| compound | symmetry | system | method | result |
|---|---|---|---|---|
| MgInAlO₄ | #160 | +1.5% uniaxial strain along [0001] | GGA-PBEsol | energy relative to the unstrained cell 1.464 meV/atom; uniaxial stress, positive in tension 2.954 GPa |
| cubic SrTiO3 | Pm-3m | +1.5% uniaxial strain along [111], other dimensions held | DFT-LDA | mean distance to the nearest neighbour 2.094 Å; shortest distance from Ti to its first shell of neighbours 1.937 Å; longest distance from Ti to its first shell of neighbours 1.937 Å |
| ZrMo₂O₈ | - | two-dimensional structure, +0.5% biaxial strain in its plane | LAK | ionization energy 9.19 eV |
| wurtzite GaP | P63mc | - | revPBE | energy relative to the zinc blende structure 9.53 meV/atom |